First-principles data

## Zr2W2C3 in R3m
r2SCAN meta-GGA results
electronic density of states near the Fermi level (within about 0.2 eV): 0.416 states/eV per atom

## WMoZn12 in R-3m, -3% biaxial strain in the (0001) plane
DFT (PBE) results
ε⊥ (normal to the (0001) plane): 1.583 %

## hexagonal ZnSe, -1% biaxial strain in the (0001) plane
DFT (PBE) results
remark: doubtful
static k value: 10
experiment: unstrained ZnSe (F-43m): static permittivity 9.1 (clamped)

## BaPbTi2O6 in P4/mmm
LDA+U results
computed lowest direct band-gap energy E_dir: 2.392 eV